DFT results

HSE06 predicts that rhombohedral Li6LaSb2As (R3m) has a calculated smallest direct band-gap energy Eg,dir of 1.39 eV and a calculated Eg (with SOC) of 0.49 eV.
r²SCAN gives LiAl7O2N6 (P2/m) a shear modulus of elasticity of 103 GPa and a modulus of elasticity of 258 GPa.
r2SCAN+U gives Li2CuO2 (Immm) a mass density of 3.74 g cm⁻³ and an energy relative to competing phases of -48 meV atom⁻¹. In the lab, it shows a density of 3.68 g/cm³ (single crystal, X-ray diffraction).
r²SCAN predicts that rhombohedral Zr9C6As4(0001) (R-3m) has a work function of 5.82 eV.
r²SCAN predicts that Sc2Hf4TiTaN10 (Cm) has a formation energy per atom of -1.81 eV atom⁻¹.
r2SCAN+U predicts that Mg3NiO4 (Cmmm) has a bulk modulus K of 178 GPa.
r2SCAN+rVV10 gives tetragonal thallium titanium oxide Tl4TiO4(1 1 1) (P4_2/n) a surface energy per unit area of 0.37 J/m².
r²SCAN gives orthorhombic cesium silver vanadium sulfide Cs2AgVS4 (Fddd) a calculated energy gap of 1.61 eV.
r²SCAN predicts that the N_i defect in monoclinic yttrium magnesium silicide Y4Mg3Si2 (P2/m) has a single-atom nitrogen binding energy in the host of 3.69 eV, a ΔV on adding one N atom of 0.3 Å^3 and a change in the cell's net magnetic moment due to a single nitrogen interstitial of -0.94 μB.
r2SCAN+rVV10 gives CsCdZn3Ga3Al2Te3Se9 (P1) a shear modulus of elasticity of 20 GPa and a modulus of elasticity of 52 GPa.
r²SCAN gives trigonal lithium scandium hafnium nitride Li2Sc2Hf5N8 (P-3m1) a formation energy per atom of -1.83 eV atom⁻¹.
r2SCAN+rVV10 gives orthorhombic Sr-Hg-In compound SrHg2In (Cmcm) a shear modulus of elasticity of 21 GPa and a modulus of elasticity of 55 GPa.